A defect pair of O incorporated on the P sublattice and Mg incorporated on the Ga sublattice in zinc-blende GaP (charge -1, spin 1/2, about Cs symmetry, nucleus: P with 4 Ga at 2.35 to 2.37 Å, 2.36 Å from the atom with the most spin, mean of 2 alike) was studied in r²SCAN on HSE06 geometries (remark: the isotropic part lacks core polarization), where its isotropic ³¹P hyperfine coupling constant equals 128 MHz and its b(³¹P) (A∥ = a + 2b) equals 16.8 MHz.